With r2SCAN+rVV10, we obtain for La3SbO3 [C2/m] a bulk modulus of 88 GPa. With r²SCAN, we obtain for URe4B4 [P42/nmc] a bulk modulus of 301 GPa.